Simulation summary

formula, space group, case, method, remark, result
hydroxylated monoclinic HfO₂ (1̄11) facet with 2.3 terminal OH and 2.3 μ-OH groups per nm², -, "surface O atom (bonded to 3 Hf, and to Si of the adsorbate; 1.4 Å below the adsorbate-free surface's top heavy atom) beside intact adsorbed SiH2(NMe2)2, 0.76 nm⁻² coverage", r2SCAN on r2SCAN+rVV10 geometries, a bond of the surface opens, "Q_Bader of O (ground state) -1.50 e; final-state Bader charge of O, including the core-hole charge -0.91 e"
hexagonal La₂O₃(0001) hydroxylated to 10.0 OH groups/nm², -, "surface O atom (bonded to 4 La; 3.4 Å below the adsorbate-free surface's top heavy atom) beside reacted SiCl4 (split into Cl3Si (on O) and Cl (on La)), 0.83 nm⁻² coverage", r2SCAN on r2SCAN+rVV10 geometries, "one of several forms of this termination; the surface is metastable, as it has a lower form; other products may be lower; a little less sure, as it converged slowly", "final-state Bader charge of O, including the core-hole charge -0.86 e"
"hydroxylated monoclinic ZrO2(-111), with 4.5 bridging OH per nm²", -, "O atom (in C9H17N2O3Zr; bonded to 2 O) of the adsorbed product of the step O-Zr(C5H5)(NMe2)2* + O3 → O-Zr(C5H5)(NMe2)(NMeCH2-OOOH)* (earlier: ZrCp(NMe2)3 binds at O-H and loses NMe2 as HNMe2), coverage 0.75 per nm²", r2SCAN on r2SCAN+rVV10 geometries, "the product may have lower forms; less sure, as electrons probably drifted into a level that the hole pulls down", "final-state Bader charge of O, including the core-hole charge -0.01 e; Bader electrons gained by the adsorbate upon core-hole creation (overestimates the charge transfer) 0.30"
alpha-Al2O3, R-3c, "Y on Al's site next to interstitial O, charge 0", r²SCAN, -, Bader atomic charge at a single O site (distance to defect centre: 1.2 Å) -0.78 e; Bader atomic charge at a single O site (distance to defect centre: 1.8 Å) -1.58 e; Bader atomic charge at a single O site (distance to defect centre: 2.0 Å) -1.61 e; Bader atomic charge at a single O site (distance to defect centre: 2.1 Å) -1.60 e; Bader atomic charge at a single O site (distance to defect centre: 2.2 Å) -0.96 e; Bader atomic charge at a single Al site (distance to defect centre: 2.3 Å) 2.49 e